{"compound": "CaAu4Zn9", "space_group": "I4/mcm", "method": "r²SCAN", "interband ε2 (0.5 eV)": 156, "interband ε2 (0.75 eV)": 83, "interband ε2 (1 eV)": 45, "interband ε2 (1.25 eV)": 28, "interband ε2 (1.5 eV)": 23, "interband ε2 (2 eV)": 19}
{"compound": "KAgHfSeS2", "space_group": "P21/m, monoclinic", "method": "r²SCAN", "electron effective mass [m_e]": 0.87}
{"compound": "ZrTiC", "space_group": "C2/m", "method": "r²SCAN", "colour CIELAB (L*)": 71, "colour CIELAB (a*)": 2, "colour CIELAB (b*)": 5, "colour CIELAB (C*)": 6}
{"compound": "Rh3PdGe2", "space_group": "Pmc21", "method": "r²SCAN", "nearest neighbours (Rh–Ge) [Å]": 2.43, "nearest neighbours (Pd–Ge) [Å]": 2.57}